Task: estimate the r2SCAN+rVV10 result for In$_{2}$Te$_{3}$ (P-3m1).
Answer: shortest In–Te bond length 2.87 Å

Task: estimate the r2SCAN+rVV10 shifted to the HSE06 gap result for C$_{14}$H$_{10}$Cu$_{2}$N$_{6}$O (Pc).
Answer: long-wavelength refractive index 1.90, ε$_{∞}$ 3.62, optical constant n at 589 nm 2.16, long-wavelength birefringence 0.371, double refraction for 589 nm light 0.693 and E$_{onset}$ (direct absorption, α = 1/μm) 2.21 eV

Q: What does r²SCAN give for Zn$_{4}$NiY (P-6m2)?
A: The number of 4d electrons per yttrium atom in filled states is 2.7, the E$_{F}$-referenced center of mass of the occupied Y 4d partial DOS is -2.18 eV, the number of 3d electrons per nickel atom in filled states is 9.0, the E$_{F}$-referenced center of mass of the occupied Ni 3d partial DOS is -1.65 eV, the number of 3d electrons per zinc atom in filled states is 10 and the E$_{F}$-referenced center of mass of the occupied Zn 3d partial DOS is -7.54 eV.

Q: What does r2SCAN+rVV10 give for AlMgLa$_{2}$Te$_{5}$ (Cmc2$_{1}$)?
A: The shortest Al–Te bond length is 2.58 Å, the shortest Mg–Te bond length is 2.87 Å and the shortest La–Te bond length is 3.25 Å.